Calculated properties

[DFT-PBEsol] a 6-atom Cu cluster on bare Si(100), with buckled dimers (p(2×2)), lowest form found, unreacted with the surface (remark: the same calculation in r2SCAN+rVV10 missed its lab check; may include a change of the surface itself; an atom lies within the surface; includes the cost of raising sunken adatoms to the surface; the intact adatom is only metastable; a cluster fell apart in this method): energy gain per atom on clustering of isolated adatoms (positive if clustering is favourable) = -0.07 eV
[HSE06+D3(BJ)//r2SCAN+rVV10] 2-atom cobalt cluster supported on α-cristobalite SiO2(101) with Si-H groups at a coverage of 4.9 nm⁻², lowest form found, unreacted with the surface (remark: the same calculation in r2SCAN+rVV10 missed its lab check; rests on an intact structure that is metastable against reacting with the surface; the flat form may be barely stable, or a saddle): energy gain per atom on clustering of isolated adatoms (positive if clustering is favourable) = 0.93 eV, detachment energy of one atom to an isolated adatom = 1.86 eV, E_b = (E_slab + n E_atom − E_cluster/slab)/n = 0.99 eV